Computed values

- MoB2P4 (space group P63/mmc), (20-21) surface: DFT (r2SCAN) surface formation energy 1.7 J m-2
- YRhSb (space group F$\bar{4}$3m), (100)-oriented surface: DFT (r2SCAN) surface formation energy 1.1 J m-2